Calculations on Ga substituting for Cd (site 2 of 2) in Cd2Zn3Te5 (space group Cm) (1 in 6) with LDA (remark: doubtful: it includes the strain energy of another functional's geometry) yield a substitution energy of 1.00 eV.